DFT results

W diffusion along the Σ19 (116)[1-10] symmetric tilt grain boundary in bcc Mo / RPBE (remark: the same calculation in r2SCAN missed its lab check) / Em(W_Mo–V_Mo) along [33-1] 2.08 eV / W interstitial(cy) migration barrier along [1-10] 1.16 eV / W interstitial(cy) migration barrier along [33-1] 2.85 eV